crystal & symmetry & system & method & remark & result \\
\hline
BBeTi(11$\bar{2}$0) & #187 & t$_{film}$ = 4.9 Å & PET-OMAD-S (machine-learned potential) & - & E$_{surf}$ 3.50 J/m^2 \\
C$_2$TaZr & #123 & - & optB88-vdW & - & average volume per atom 12.1 Å3/atom \\
BiGe$_2$S$_5$Sb & #156 & nanosheet, 1-layer-thick film & r2SCAN+rVV10 & doubtful & electron affinity χ 5.03 eV \\
R8 Si & R-3 & Al substituting for Si (site 2 of 2), 1 in 32 & PET-OMat-S (machine-learned potential) & - & substitutional energy 0.39 eV \\
Al$_3$InNi$_4$ & #229 & substitutional Sn on the In site (Sn$_{\mathrm{In}}$), 1/4 substitution & DFT-r2SCAN & - & DOS within ~0.4 eV of E$_F$ 0.436 states/eV per atom \\
Cu$_2$Sb$_2$Sr(100) & #129 & t$_{film}$ = 4.5 Å & DFT-PBEsol & - & avg. NN distance r$_{NN}$ 2.656 angstrom; z$_{max}$ − z$_{min}$ of the slab's atomic positions 2.919 angstrom; shortest interatomic contact 2.544 angstrom \\
GeAsSe & Pnna & sheet, 2 layers & PET-OMAD-S+D3(BJ) (machine-learned potential) & - & cleaving energy 0.58 J/m^2 \\
GeO$_{12}$Si$_4$Sn & #21 & - & WC & doubtful: it includes the strain energy of another functional's geometry & ΔE$_{mix}$ vs. C222 GeSi$_2$O$_6$ and C222 SnSi$_2$O$_6$ 2.890 meV atom⁻¹ \\
indium monosulfide (InS) & #194 & nanosheet, 3L & PBEsol+D3 & - & ionization potential 5.97 eV \\
indium (In) & #229 & (111) slab, t$_{film}$ = 10.7 Å & DFT (LDA) & - & DOS within ~0.2 eV of E$_F$ 0.532 states/eV per atom \\
In$_2$SSe & #156 & nanosheet, 1-layer-thick film & HSE06@PBE & - & calculated band-gap energy 2.45 eV \\
AgCl$_6$CsKSb & #216 & - & revPBE+D3(BJ) & - & incompressibility 28 GPa \\
NbO$_8$Ti$_2$V & #21 & - & DFT-PBE & - & mass density 4.229 g/cm³; avg. NN distance r$_{NN}$ 1.965 angstrom; a-axis length 5.447 angstrom; unit-cell parameter b 9.733 angstrom; c-axis lattice parameter 5.446 angstrom; average distance from V to its 6 nearest neighbors 1.988 angstrom \\
Al$_2$GaIn$_2$Sb$_5$(100) & #44 & t$_{film}$ = 4.5 Å & DFT-PBE & - & calculated band-gap energy 1.18 eV \\
PtS$_3$Se$_3$Sn$_2$ & #8 & nanosheet, 1-layer-thick film & DFT-r2SCAN & - & effective mass of electrons 1.00 m_0 \\
C$_5$Si$_6$Sn & #157 & - & PBEsol+D3(BJ) & - & E$_{form}$ 0.25 eV atom⁻¹ \\